Formula  Symmetry  Method  Modulus of rigidity [GPa]  Modulus of elasticity in tension [GPa]
NaCoPtO4  Pnma  DFT (r2SCAN)  86  220